First-principles data

1. rutile stannic oxide, P in an interstitial position: DD-RSH-CAM + a hydrogenic model with r²SCAN's band mass (remark: a lower state may be missing; the host's gap may be too wide; this method missed its lab check) transition level above valence band (+3/+2) 3.92 eV, transition level below conduction band (+3/+2) 0.22 eV, transition level above valence band (+2/+1) 4.04 eV, transition level below conduction band (+2/+1) 0.10 eV, transition level above valence band (+1/0) 4.12 eV, transition level below conduction band (+1/0) 0.03 eV
2. YAl₃N₄ (Cm), substitutional As on the N site, ordered compound, not a random alloy, Wyckoff site 2a, 4 × Al at d_avg = 2.02 Å: G0W0 from r²SCAN + r²SCAN relaxation energies (remark: a lower state may be missing; a charge may not be stable; the host's gap may be too narrow; not converged with the cell's size; not checked against measurements) transition level above valence band (+2/+1) 0.92 eV, transition level above valence band (+1/0) 0.71 eV
3. one extra Cu atom in carbon-doped silicon oxide (SiCOH) with a 1:3 methyl-to-Si ratio, averaged over the lowest-energy site in each cell: HSE06 on r²SCAN geometries (remark: not checked against measurements; the glass is a bond-switching model) transition level above valence band (+2/+1) 0.64 eV, transition level above valence band (+1/-1) 5.01 eV
4. c-silicon, Hf on a lattice site: r²SCAN with HSE06 band edges (remark: not converged with the cell's size; spin-orbit coupling matters here, and is left out; less sure for a partly filled d or f shell; a charge may not be stable) transition level above valence band (+2/+1) 0.04 eV, transition level below conduction band (+2/+1) 1.10 eV, transition level above valence band (+1/0) 0.26 eV, transition level below conduction band (+1/0) 0.88 eV
5. P_Se in free-standing monolayer 1T-SnSe₂: r²SCAN+rVV10 (remark: the same atoms are lower as another defect; one charge is never the lowest in HSE06 (negative U); such values missed their lab check) transition level above valence band (+1/0) 0.61 eV, transition level below conduction band (+1/0) 0.49 eV, transition level relative to the vacuum level (+1/0) -5.72 eV
6. Ge_Mo defect in a free-standing 2H-MoS₂ monolayer: rev-vdW-DF2 (remark: such values missed their lab check) transition level above valence band (+1/0) -0.02 eV, transition level below conduction band (+1/0) 1.74 eV, transition level relative to the vacuum level (+1/0) -6.18 eV, transition level above valence band (0/-1) 0.89 eV, transition level below conduction band (0/-1) 0.83 eV, transition level relative to the vacuum level (0/-1) -5.27 eV
7. baddeleyite (zirconium oxide), substitutional Te on the O site, O site type: 4 × Zr at mean 2.21 Å, spin polarization 0 μB at q = +6 and 1 μB at q = +5: HSE06 hybrid DFT (remark: it has rearranged away from the named sites; one charge is never the lowest (negative U); an unsure charge correction) transition level above valence band (+6/+5) 1.50 eV, transition level below conduction band (+6/+5) 3.79 eV
8. α-germanium monoselenide (Pnma), Ni in an interstitial position: r²SCAN+rVV10 with HSE06 band edges (remark: a lower state may be missing; less sure for a partly filled d or f shell; a charge may not be stable) transition level above valence band (+2/+1) 0.15 eV, transition level below conduction band (+2/+1) 1.20 eV
9. alpha-aluminium oxide, Mo in an interstitial position: r²SCAN with HSE06 band edges (remark: a lower state may be missing; less sure for a partly filled d or f shell; an unsure finite-size correction; the host's gap may be too narrow) transition level above valence band (+2/+1) 5.22 eV, transition level below conduction band (+2/+1) 2.89 eV
10. LiNbO3-type lithium tantalate, substitutional C on the Li site: DD-RSH-CAM transition level above valence band (+3/+1) 4.96 eV, transition level below conduction band (+3/+1) 1.66 eV
11. monoclinic gallia, gallium–oxygen divacancy, lowest-energy structure taken separately for each charge: DD-r²SCAN (remark: not checked against measurements) transition level above valence band (0/-1) 2.80 eV, pressure coefficient of the transition level's height above the valence band (0/-1) 15 meV/GPa, pressure coefficient of the transition level's depth below the conduction band (0/-1) 30 meV/GPa
12. beta-Si3N4 (P63/m), B on N's site, on the 2c site with 3 Si neighbours at a mean 1.73 Å: r²SCAN with HSE06 band edges (remark: the host's gap may be too narrow) transition level above valence band (+2/+1) 0.39 eV, transition level below conduction band (+2/+1) 5.38 eV, transition level above valence band (+1/0) 1.00 eV, transition level below conduction band (+1/0) 4.77 eV, transition level above valence band (0/-1) 3.58 eV, transition level below conduction band (0/-1) 2.19 eV
13. tetragonal lead titanium oxide, substitutional Si on the Pb site: r²SCAN with HSE06 band edges (remark: a lower state may be missing; the host's gap is unsure) transition level above valence band (+2/+1) 2.25 eV, transition level below conduction band (+2/+1) 0.81 eV, transition level above valence band (+1/0) 2.74 eV, transition level below conduction band (+1/0) 0.32 eV
14. 3C-silicon carbide (F-43m), substitutional Ru on the C site: HSE06 hybrid DFT (remark: less sure for a partly filled d or f shell) transition level above valence band (+2/+1) 0.57 eV, transition level below conduction band (+2/+1) 1.66 eV, transition level above valence band (+1/0) 0.87 eV, transition level below conduction band (+1/0) 1.35 eV
15. IGZO (P2/m), substitutional P on the O site, cations ordered, O site, first shell of 3 In + 1 Zn with mean distance 2.12 Å, m_tot = 0 μB at q = +7 and 1 μB at q = +6, metastable (not lowest-energy) state at q = +7: DD-r²SCAN (remark: it has rearranged away from the named sites; one charge is never the lowest (negative U); an unsure charge correction) transition level above valence band (+7/+6) 1.16 eV, transition level below conduction band (+7/+6) 2.92 eV
16. ScAl₇N₈ (Cm), Cr in an interstitial position, chemically ordered alloy: DD-RSH-CAM (remark: a lower state may be missing; less sure for a partly filled d or f shell; this method missed its lab check) transition level above valence band (+3/+2) 3.13 eV, transition level below conduction band (+3/+2) 2.88 eV, transition level above valence band (+2/+1) 4.14 eV, transition level below conduction band (+2/+1) 1.87 eV